{"compound": "clean (110) surface of RuAl", "system": "surface Ru atom (bonded to 6 Al and 4 Ru, and to C and O of the adsorbate; 0.2 Å above the adsorbate-free surface's top heavy atom) beside intact adsorbed CO2, coverage 1.00 × 10¹⁴ cm⁻²", "method": "PBEsol ΔSCF on r2SCAN+rVV10 geometries", "remark": "its lab check passed, but had no case like this", "ruthenium 3d5/2 core-electron binding energy shift (ΔCEBE) from the same level in the substrate [eV]": 0.41}